Simulation summary

LDA gives layered hexagonal (held flat) Al0.75Sc0.25N with La on 4.17% of the cation sites (stress-free, one quasi-random Al34Sc12La2N48 cell) (remark: not checked against measurements) a total energy difference with respect to the wurtzite phase of 125.8 meV per formula unit.
HSE06 on r2SCAN+rVV10 geometries predicts that rock-salt AlN doped with 50 at.% In (cation basis) (stress-free, one quasi-random Al24In24N48 cell) (remark: the same calculation in r2SCAN+rVV10 missed its lab check) has a total energy difference with respect to the wurtzite phase of 575.5 meV per formula unit.
LDA gives rock salt AlN with Zn on 18.8% of the cation sites and compensating vacancies on 6.25% of the N sites (stress-free, one quasi-random Al39Zn9N45 cell) (remark: the same calculation in r2SCAN+rVV10 missed its lab check) a total energy difference with respect to the wurtzite phase of 214.3 meV per formula unit.
r2SCAN predicts that zinc blende AlN with Ca on 12.5% of the cation sites and Zr on 12.5% of the cation sites (stress-free, one quasi-random Al36Ca6Zr6N48 cell) (remark: not checked against measurements) has a total energy difference with respect to the wurtzite phase of 77.5 meV per formula unit.
r2SCAN+rVV10 predicts that Zn/Ta co-substituted GaN in the layered hexagonal phase, kept flat, with cation-site fractions of 8.33% and 4.17%, respectively (stress-free, one quasi-random Ga42Zn4Ta2N48 cell) (remark: not checked against measurements) has a total energy difference with respect to the wurtzite phase of 415.2 meV per formula unit.
r2SCAN predicts that zincblende GaN with 25% Sc cation substitution (stress-free, one quasi-random Ga36Sc12N48 cell) (remark: not checked against measurements) has a total energy difference with respect to the wurtzite phase of 60.8 meV per formula unit.
r2SCAN predicts that zincblende AlN with 2.08% B cation substitution (stress-free, one quasi-random Al47BN48 cell) (remark: not checked against measurements) has a total energy difference with respect to the wurtzite phase of 47.4 meV per formula unit.
HSE06 on r2SCAN+rVV10 geometries predicts that zincblende AlN containing compensating cation vacancies (2.08% of cation sites) and nitrogen vacancies (2.08% of nitrogen sites) (stress-free, Al47N47 cell) (remark: not checked against measurements) has a total energy difference with respect to the wurtzite phase of 68.4 meV per formula unit.
PBEsol predicts that zincblende GaN with 25% In cation substitution (stress-free, one quasi-random Ga36In12N48 cell) (remark: not checked against measurements) has a total energy difference with respect to the wurtzite phase of 15.8 meV per formula unit.
PBEsol gives Y-doped layered hexagonal GaN (16.7% of cation sites, layers held flat) (stress-free, one quasi-random Ga40Y8N48 cell) (remark: not checked against measurements) a total energy difference with respect to the wurtzite phase of 331.8 meV per formula unit.
LDA predicts that zinc blende Zn0.67Mg0.33O with uncompensated vacancies on 2.08% of the O sites (stress-free, one quasi-random Zn32Mg16O47 cell) (remark: not checked against measurements) has a total energy difference with respect to the wurtzite phase of 22.0 meV per formula unit.
r2SCAN predicts that Lu-doped layered hexagonal GaN (4.17% of cation sites, layers held flat) (stress-free, one quasi-random Ga46Lu2N48 cell) (remark: not checked against measurements) has a total energy difference with respect to the wurtzite phase of 460.6 meV per formula unit.
HSE06 on r2SCAN+rVV10 geometries gives zincblende Al0.67Sc0.33N with 12.5% In cation substitution (stress-free, one quasi-random Al26Sc16In6N48 cell) (remark: not checked against measurements) a total energy difference with respect to the wurtzite phase of 97.6 meV per formula unit.
LDA predicts that Lu-doped layered hexagonal Al0.75Sc0.25N (4.17% of cation sites, layers held flat) (stress-free, one quasi-random Al34Sc12Lu2N48 cell) (remark: not checked against measurements) has a total energy difference with respect to the wurtzite phase of 72.7 meV per formula unit.
r2SCAN+rVV10 gives NaCl-type AlN with 8.33% Mg and 4.17% Ta substitution on the cation sublattice (stress-free, one quasi-random Al42Mg4Ta2N48 cell) (remark: this method missed its lab check) a total energy difference with respect to the wurtzite phase of 249.6 meV per formula unit.
r2SCAN+rVV10 gives zincblende Al0.67Sc0.33N with 4.17% Gd cation substitution (stress-free, one quasi-random Al30Sc16Gd2N48 cell) (remark: not checked against measurements) a total energy difference with respect to the wurtzite phase of 122.2 meV per formula unit.
r2SCAN+rVV10 gives h-BN-like bulk AlN (layers kept flat) with 8.33% cation-site Be and 8.33% anion-site O substitution (stress-free, one quasi-random Al44Be4N44O4 cell) (remark: not checked against measurements) a total energy difference with respect to the wurtzite phase of 219.6 meV per formula unit.
r2SCAN+rVV10 gives zinc blende AlN with Y on 8.33% of the cation sites (stress-free, one quasi-random Al44Y4N48 cell) (remark: not checked against measurements) a total energy difference with respect to the wurtzite phase of 91.6 meV per formula unit.
LDA gives Zn/Hf co-substituted AlN in the layered hexagonal phase, kept flat, with cation-site fractions of 4.17% and 4.17%, respectively (stress-free, one quasi-random Al44Zn2Hf2N48 cell) (remark: not checked against measurements) a total energy difference with respect to the wurtzite phase of 167.8 meV per formula unit.
HSE06 on r2SCAN+rVV10 geometries gives zincblende GaN with 16.7% Sc cation substitution (stress-free, one quasi-random Ga40Sc8N48 cell) (remark: not checked against measurements) a total energy difference with respect to the wurtzite phase of 49.9 meV per formula unit.
r2SCAN+rVV10 gives rock-salt GaN doped with 33.3 at.% In (cation basis) (stress-free, one quasi-random Ga32In16N48 cell) (remark: this method missed its lab check) a total energy difference with respect to the wurtzite phase of 720.5 meV per formula unit.
PBEsol predicts that B-doped layered hexagonal Al0.75Sc0.25N (8.33% of cation sites, layers held flat) (stress-free, one quasi-random Al32Sc12B4N48 cell) (remark: not checked against measurements) has a total energy difference with respect to the wurtzite phase of 123.1 meV per formula unit.
r2SCAN+rVV10 predicts that Zn/V co-doped zinc-blende AlN (33.3% Zn and 16.7% V, as fractions of cation sites) (stress-free, one quasi-random Al24Zn16V8N48 cell) (remark: not checked against measurements) has a total energy difference with respect to the wurtzite phase of 8.6 meV per formula unit.
r2SCAN+rVV10 predicts that Mg/Ti co-substituted GaN in the layered hexagonal phase, kept flat, with cation-site fractions of 16.7% and 16.7%, respectively (stress-free, one quasi-random Ga32Mg8Ti8N48 cell) (remark: not checked against measurements) has a total energy difference with respect to the wurtzite phase of 248.3 meV per formula unit.
r2SCAN predicts that rs-Al0.67Sc0.33N doped with 6.25% O (anion-site basis) and containing 2.08% compensating cation vacancies (cation-site basis) (stress-free, one quasi-random Al31Sc16N45O3 cell) (remark: the same calculation in r2SCAN+rVV10 missed its lab check) has a total energy difference with respect to the wurtzite phase of 136.3 meV per formula unit.
LDA predicts that Y-doped layered hexagonal Al0.67Sc0.33N (16.7% of cation sites, layers held flat) (stress-free, one quasi-random Al24Sc16Y8N48 cell) (remark: not checked against measurements) has a total energy difference with respect to the wurtzite phase of 54.0 meV per formula unit.
PBEsol gives Zn/W co-doped zinc-blende AlN (25% Zn and 8.33% W, as fractions of cation sites) (stress-free, one quasi-random Al32Zn12W4N48 cell) (remark: not checked against measurements) a total energy difference with respect to the wurtzite phase of -34.3 meV per formula unit.
r2SCAN+rVV10 predicts that rocksalt AlN co-doped with 8.33% Mg on the cation sublattice and 8.33% O on the anion sublattice (stress-free, one quasi-random Al44Mg4N44O4 cell) (remark: this method missed its lab check) has a total energy difference with respect to the wurtzite phase of 250.1 meV per formula unit.
LDA gives Na/Al co-doped zinc-blende ZnO (16.7% Na and 16.7% Al, as fractions of cation sites) (stress-free, one quasi-random Zn32Na8Al8O48 cell) (remark: not checked against measurements) a total energy difference with respect to the wurtzite phase of -1.5 meV per formula unit.
HSE06 on r2SCAN+rVV10 geometries predicts that Gd-doped layered hexagonal GaN (8.33% of cation sites, layers held flat) (stress-free, one quasi-random Ga44Gd4N48 cell) (remark: not checked against measurements) has a total energy difference with respect to the wurtzite phase of 424.7 meV per formula unit.
r2SCAN+rVV10 gives NaCl-type Al0.75Sc0.25N with 2.08% Ca and 2.08% Hf substitution on the cation sublattice (stress-free, one quasi-random Al34Sc12HfCaN48 cell) (remark: this method missed its lab check) a total energy difference with respect to the wurtzite phase of 162.3 meV per formula unit.
HSE06 on r2SCAN+rVV10 geometries predicts that rock-salt AlN doped with 16.7 at.% In (cation basis) (stress-free, one quasi-random Al40In8N48 cell) (remark: the same calculation in r2SCAN+rVV10 missed its lab check) has a total energy difference with respect to the wurtzite phase of 478.1 meV per formula unit.